DFT results

r²SCAN+rVV10 predicts that ErBiCl6 [C2] has an enthalpy of formation of -1.9 eV atom⁻¹.
r2SCAN meta-GGA gives CuMg2GaSe4 [I-4] a bulk modulus K of 58 GPa.
r2SCAN meta-GGA predicts that Ni6SiS2 [I-4m2] has a net magnetic moment μ of 0.0 μB per atom.
r2SCAN meta-GGA predicts that the (113) monoclinic HfW15B16 surface [No. 5] has a specific surface energy of 2.5 J/m².
r2SCAN meta-GGA gives the (10-11) trigonal MgAl2Si2 surface [No. 164] (slab: large) a DFT-r2SCAN adsorption energy of atomic fluorine of -1.88 eV.
r2SCAN meta-GGA gives tetragonal Pd2Cu5Al [No. 123] a shear modulus of 36 GPa and an elastic modulus of 101 GPa.
r²SCAN+U gives monoclinic Cr2Te4O11 [No. 14] a largest site-resolved magnetic moment of 2.41 μ_B, a Js of 0.00 T and an energy of the lowest non-ferromagnetic order relative to the ferromagnetic state of -2 meV per magnetic atom.
r²SCAN+rVV10 predicts that rhombohedral SrSn3 [No. 166] has a net magnetic moment μ of 0.0 μB per atom.
r2SCAN meta-GGA predicts that the (101) surface of BaZnBi2 [I4/mmm] has a specific surface energy of 0.4 J/m².
r2SCAN meta-GGA gives tetragonal ZrPt8 [No. 139] a shear modulus of 84 GPa and an elastic modulus of 228 GPa.
r²SCAN+rVV10 gives orthorhombic Ag2HgGeTe2S2 [No. 31] a bulk modulus K of 51 GPa.
r2SCAN meta-GGA gives the (011) orthorhombic Ag2SiO3 surface [No. 19] a VBM depth below vacuum of 5.5 eV.
r²SCAN+rVV10 predicts that the (11-21) hexagonal SrMg5 surface [No. 191] has a work function Φ of 3.5 eV.
HSE06+D3 gives cubic Sc4C3 [No. 220] a cell volume per atom of 13 Å^3/atom.
r2SCAN meta-GGA predicts that the (110) surface of PdAg2S [Cmcm] has a specific surface energy of 0.6 J/m².
a hydrogen-like model (on r²SCAN's band mass) gives Cu_i in cubic ordered In1.5Ga0.5O3 [No. 206] (remark: a hydrogen-like estimate) a donor transition level below the conduction band minimum of 0.02 eV.
RPBE predicts that the (-121) triclinic DyPd7Au4 surface [No. 2] has a specific surface energy of 0.9 J/m².
r²SCAN+rVV10 gives orthorhombic HgZn2S3 [No. 44] a cell volume per atom of 21 Å^3/atom.
r2SCAN meta-GGA predicts that trigonal SrMg5P4 [No. 164] has a bulk modulus K of 62 GPa.
DFT (PBEsol) gives cubic Tb16FeP15 [No. 229] an enthalpy of formation of -1.5 eV atom⁻¹.
r2SCAN meta-GGA predicts that SrMo2O4(AsO4)2 [P21/c] has an enthalpy of formation of -2.0 eV atom⁻¹.
r2SCAN meta-GGA gives the (1-10) triclinic Sr8Zr7MoO24 surface [No. 2] a specific surface energy of 1.3 J/m².
r²SCAN (on a learned potential's structures, which DFT didn't relax again where its forces were small, with any size correction from that potential's own relaxations) gives MgHfO3 [R3c] an interstitial Cu migration barrier along the lowest-energy path of 1.597 eV.
r2SCAN meta-GGA gives monoclinic MgNiSi2O6 [No. 15] a crystallographic density Dx of 3.91 g/cm³, a decomposition energy (negative if stable) of 17 meV per atom and a crystal binding energy relative to isolated atoms of 5.92 eV atom⁻¹.